Calculated properties

Ti2Hf3WC3 in P3m1
functional: hybrid DFT (HSE06)
formation enthalpy: -0.6 eV atom⁻¹

YTaN2 in P6_3/mmc
functional: DFT (r2SCAN)
formation enthalpy: -1.6 eV atom⁻¹